Simulation summary

With r2SCAN+rVV10, we obtain for the tetragonal RuNi4Al5 (110) surface (space group #123) (6.2 Å thick layer) a density of states within about 0.2 eV of the Fermi energy of 0.495 states/eV per atom.
Calculations on the (110) surface of FeZn (space group P4/mmm) (7.1 Å film) with r2SCAN+rVV10 yield a work function Φ of 4.44 eV.
Calculations on trigonal HfNiAuAl (space group #164) with PBEsol yield a single-crystal elastic constant C33 of 270.1 GPa, a single-crystal elastic constant C44 of 70.67 GPa, a Poisson's ratio (Hill) of 0.303, a polycrystalline longitudinal elastic wave velocity vl of 4.665 km s⁻¹, a transverse sound velocity vt of the polycrystalline aggregate of 2.478 km s⁻¹ and a Debye temperature ΘD from the average sound velocity of 327.0 K.
Calculations on Au substituting for Fe in Hf2Fe3Pt (space group P63/mmc) (1 in 18) with PBEsol (remark: doubtful) yield an energy of substitution of 0.64 eV.